At the r²SCAN level, copper silicide (Cu3Si) [C2/m, No. 12] shows a mean Bader basin volume (Cu) of 11.2 Å³ and a mean Bader basin volume (Si) of 13.0 Å³.

According to r²SCAN, KGeON [Pca21, No. 29] has an electron density of states mass of 0.37 m_e, an effective density of conduction states at 300 K of 5.7e+18 per cm³, a distance to the next conduction band of 2.04 eV, a hole mass of 3.9 m_e, a hole density of states mass of 4.2 m_e and an effective density of valence states at 300 K of 2.2e+20 per cm³.

According to r2SCAN+rVV10, C11H12O6 [P-1, No. 2] has a bulk over shear modulus of 2.11, a longitudinal sound speed of 3.77 km/s, a transverse sound speed of 2.03 km/s, a mean sound speed of 2.27 km/s, a Debye temperature of 328 K and a minimum lattice thermal conductivity of 1.0 W/(m K).

At the r²SCAN level, Cr3Pd12Cu [P4/mmm] shows a nearest neighbours (Pd–Cu) of 2.72 Å, a nearest neighbours (Pd–Pd) of 2.72 Å and a nearest neighbours (Cr–Pd) of 2.74 Å.

At the r2SCAN+rVV10 level, strontium lanthanum scandium telluride (Sr3La3ScTe8) [R-3m, No. 166] shows an elastic constant (C11) of 72.1 GPa, an elastic constant (C12) of 22.4 GPa, an elastic constant (C13) of 31.4 GPa, an elastic constant (C33) of 58.6 GPa, an elastic constant (C44) of 33.5 GPa and an elastic constant (C14) of -14.8 GPa.

According to r2SCAN+rVV10, potassium phosphide (K4P3) [Cmcm, No. 63] has a calculated band gap of 0.00 eV.

At the r²SCAN level, Rb3(O2)F2 [Immm, No. 71] shows an electrons per atom (filled shells, Rb 4p) of 6.0, a band centre from the valence band top (filled shells, Rb 4p) of -10.27 eV, an electrons per atom (filled shells, O 2p) of 4.3, a band centre from the valence band top (filled shells, O 2p) of -4.32 eV, an electrons per atom (filled shells, F 2p) of 5.8 and a band centre from the valence band top (filled shells, F 2p) of -2.99 eV.

At the r2SCAN+U+rVV10 level, iron tin fluoride (FeSn2F6) [P-1, No. 2] shows a mean electron effective mass of 1.10 m_e.

At the r²SCAN level, Zr10RhSb5 [I422] shows a shear modulus of 55.8 GPa, a Young's modulus of 145 GPa, a Poisson ratio of 0.30, a density of 7.76 g/cm³, a hydrostatic bulk modulus of 122 GPa and a universal anisotropy index of 0.56.

According to r²SCAN, intermetallic MgZr2Ti [P4/mmm, No. 123] has a plasma frequency of 3.33 eV, a rms Fermi velocity of 3.20 ×10⁵ m/s, a resistivity times mean free path of 16.0 ×10⁻¹⁶ Ω m², a lowest plasma frequency of 3.00 eV, a highest plasma frequency of 3.48 eV and a resistivity times mean free path along best axis of 14.1 ×10⁻¹⁶ Ω m².

At the r2SCAN + spin-orbit coupling level, K4RhSbCl12 [P4/mmm, No. 123] shows a valence spin splitting of 0.00 meV, a valence spin splitting coefficient α of 0.00 eV Å, a conduction spin splitting of 0.00 meV and a conduction spin splitting coefficient α of 0.00 eV Å.

According to r²SCAN, intermetallic ScZrGa3 [Cmcm, No. 63] has a nearest neighbours (Ga–Ga) of 2.43 Å, a nearest neighbours (Zr–Ga) of 2.85 Å and a nearest neighbours (Sc–Ga) of 2.94 Å.